DFT results

r²SCAN gives the (110) surface of VRu2Zn (Fm-3m) (4.2 Å film) a surface formation energy of 2.37 J/m^2.
GGA-PBEsol gives the (001) YIrGa surface (No. 62) (t_film = 7.7 Å) a surface formation energy of 1.65 J/m^2.
r²SCAN predicts that the (110) surface of Nb2Ru3In (P4/mmm) (6.7 Å film) has a surface formation energy of 1.91 J/m^2.
SevenNet-l3i5 (machine-learned potential) predicts that the (10-10) InTeS2 surface (No. 166) (t_film = 10.9 Å) has a surface formation energy of 0.22 J/m^2.